Compound & Space group & System & Method & Strain normal to the (001) plane [%] \\
\hline
tetragonal Zn$_{3}$S$_{2}$Se & I-4m2 & (001)-plane biaxial strain: -0.5% & r²SCAN & 0.581 \\
tetragonal Ba$_{2}$InNbO$_{6}$ & P4/mmm & (001)-plane biaxial strain: +2% & PBEsol & -1.293 \\